{"compound": "LaRhTe", "space_group": "F-43m", "method": "r²SCAN+rVV10", "isochoric specific heat capacity (298 K) [J/g·K]": 0.198}
{"compound": "ZnFe2F6", "space_group": "P42/mnm", "method": "r²SCAN+U", "isochoric specific heat capacity (298 K) [J/g·K]": 0.666}
{"compound": "CoGa(BO3)2", "space_group": "R-3", "method": "r²SCAN+U", "isochoric specific heat capacity (298 K) [J/g·K]": 0.589}
{"compound": "Lu3(SeO3)4F", "space_group": "P63", "method": "DFT-r2SCAN", "isochoric specific heat capacity (298 K) [J/g·K]": 0.365}
{"compound": "MgAlO(PO4)", "space_group": "P21/c", "method": "DFT-r2SCAN", "isochoric specific heat capacity (298 K) [J/g·K]": 0.773}
{"compound": "YSc3(BO3)4", "space_group": "P-1", "method": "DFT-r2SCAN", "isochoric specific heat capacity (298 K) [J/g·K]": 0.687}
{"compound": "juangodoyite Na2Cu(CO3)2", "space_group": "P21/c", "method": "DFT-r2SCAN", "isochoric specific heat capacity (298 K) [J/g·K]": 0.787}
{"compound": "rubidium sodium phosphide (Rb2NaP)", "space_group": "P63/mmc", "method": "r²SCAN+rVV10", "isochoric specific heat capacity (298 K) [J/g·K]": 0.432}
{"compound": "ZnVO3", "space_group": "Pnma", "method": "r²SCAN+U", "isochoric specific heat capacity (298 K) [J/g·K]": 0.587}
{"compound": "LaPO4", "space_group": "P21/c", "method": "DFT-r2SCAN", "isochoric specific heat capacity (298 K) [J/g·K]": 0.434}
{"compound": "Ba2MgBi2 intermetallic", "space_group": "Cmc21", "method": "r²SCAN+rVV10", "isochoric specific heat capacity (298 K) [J/g·K]": 0.170}
{"compound": "barium vanadium sulfide (Ba3VS5)", "space_group": "Pnma", "method": "r²SCAN+rVV10", "isochoric specific heat capacity (298 K) [J/g·K]": 0.333}
{"compound": "SrGeSe2", "space_group": "Pmc21", "method": "r²SCAN+rVV10", "isochoric specific heat capacity (298 K) [J/g·K]": 0.302}
{"compound": "dysprosium iron gallium sulfide (Dy3FeGaS7)", "space_group": "P63", "method": "DFT-r2SCAN", "isochoric specific heat capacity (298 K) [J/g·K]": 0.327}
{"compound": "potassium beryllium fluoride (K2BeF4)", "space_group": "Pnma", "method": "DFT-r2SCAN", "isochoric specific heat capacity (298 K) [J/g·K]": 0.870}
{"compound": "α-Mg3Bi2", "space_group": "P-3m1", "method": "r²SCAN+rVV10", "isochoric specific heat capacity (298 K) [J/g·K]": 0.243}
{"compound": "anti-Ruddlesden–Popper Ca4As2O", "space_group": "I4/mmm", "method": "DFT-r2SCAN", "isochoric specific heat capacity (298 K) [J/g·K]": 0.492}
{"compound": "β-Li3AsO4", "method": "DFT-r2SCAN", "isochoric specific heat capacity (298 K) [J/g·K]": 0.867}
{"compound": "magnesium manganese oxide (MgMn2O4)", "space_group": "I41/amd", "method": "r²SCAN+U", "isochoric specific heat capacity (298 K) [J/g·K]": 0.654}
{"compound": "ZrIrBi", "space_group": "F-43m", "method": "DFT-r2SCAN", "isochoric specific heat capacity (298 K) [J/g·K]": 0.146}
{"compound": "calcium magnesium phosphide (CaMg2P2)", "space_group": "P-3m1", "method": "DFT-r2SCAN", "isochoric specific heat capacity (298 K) [J/g·K]": 0.738}
{"compound": "Ag2HgSiSe2S2", "space_group": "Fmm2", "method": "DFT-r2SCAN", "isochoric specific heat capacity (298 K) [J/g·K]": 0.276}
{"compound": "ordered Hg0.25Cd0.75Se", "space_group": "P-43m", "method": "r²SCAN+rVV10", "isochoric specific heat capacity (298 K) [J/g·K]": 0.226}
{"compound": "copper vanadium fluoride (CuVF6)", "space_group": "P-1", "method": "DFT-r2SCAN", "isochoric specific heat capacity (298 K) [J/g·K]": 0.713}